Calculations on the reaction O-H* + HfCp(NMe2)3 → O-Hf(C5H5)(NMe2)2* + HNMe2 (HfCp(NMe2)3 = (cyclopentadienyl)tris(dimethylamido)hafnium) on amorphous SiO2 with 4.1 OH per nm² (1.45 nm² cell) with ωB97M-V//r²SCAN+rVV10 (remark: r2SCAN+rVV10 missed its lab check on barriers; one patch of a glass that a learned potential made; the slab has a lower form) yield a transition-state energy relative to the separated reactants of -1.71 eV and a largest barrier from a minimum on the path itself of 0.14 eV.